{"formula": "Mn diffusing along the (10-11)[1-210] STGB of hcp Ru", "xc": "DFT-PBEsol", "remark": "the same calculation in r2SCAN missed its lab check", "energy barrier for migration along [1-210] of the pair formed by Mn on a Ru site and a Ru vacancy [eV]": 2.25, "energy barrier for migration along [10-1-2] of the pair formed by Mn on a Ru site and a Ru vacancy [eV]": 2.89, "Mn interstitial/interstitialcy migration energy, [1-210] direction [eV]": 0.93, "Mn interstitial/interstitialcy migration energy, [10-1-2] direction [eV]": 2.27}